Simulation summary

At the DFT-r2SCAN level, an O atom (bonded to 1 In, 1 Ga and 1 Zn; to 1 Ga and 3 Zn without the defect; 1.67 Å from the defect) at interstitial H (charge -1; as a hydroxyl; nearest metals Ga at 2.4 Å, Zn at 2.5 Å, Ga at 2.5 Å, Zn at 2.7 Å and Zn at 2.8 Å) in a-InGaZnO4 model prepared by cooling at 3 K/ps (remark: not checked against measurements; a learned potential made the glass; it may ionize in a larger cell; metals trap two of the electrons, and in HSE06 such forms are almost never as stable as charge +1; includes a lasting rearrangement of the glass; without the cell's charged background, about 0.2 eV higher per unit of positive charge; with the core hole its sign may differ) shows an initial-state O 1s binding-energy shift (relative to its element's mean in the defect-free film) of -0.38 eV and an initial-state O 1s binding-energy shift (relative to the same atom without the defect) of -0.67 eV.